With CCSD(T)//ωB97X-D3(BJ), we obtain for the gas-phase dissociative electron attachment e⁻ + n-Si4H10 → SiH3SiH2SiH2 + SiH3⁻ (parent molecule: tetrasilane) (remark: not checked against measurements) a thermochemical reaction threshold ΔE(0 K) of 1.80 eV.